Simulation summary

With r²SCAN+rVV10, we obtain for an inhibitor layer of acetone (bound by acetone → C3H5O* + ½ H2) on bare TiN(100) (1.78 nm² cell, 0.6 molecules per nm²) a fraction of the surface shadowed by the molecules' van der Waals spheres of 0.14, a diameter of the largest opening between the molecules of 12.3 Å and an average layer height above the surface, taken at the molecules' uppermost atoms of 4.1 Å.

With r²SCAN+rVV10, we obtain for an inhibitor layer of butanethiol (bound by BuSH → C4H9S* + ½ H2) on bare Ta(110) (1.23 nm² cell, 0.8 molecules per nm²) a fraction of the surface shadowed by the molecules' van der Waals spheres of 0.24, a diameter of the largest opening between the molecules of 8.1 Å and an average layer height above the surface, taken at the molecules' uppermost atoms of 5.2 Å.

With r²SCAN+rVV10, we obtain for an inhibitor layer of pyridine (bound by pyridine → C5H4N* + ½ H2) on distorted bare cubic TaN(100) surface (1.54 nm² cell, 0.6 molecules per nm²) (remark: its electronic state is in doubt; r2SCAN+rVV10's magnetism here may be an artefact) a fraction of the surface shadowed by the molecules' van der Waals spheres of 0.14, a diameter of the largest opening between the molecules of 12.0 Å and an average layer height above the surface, taken at the molecules' uppermost atoms of 4.9 Å.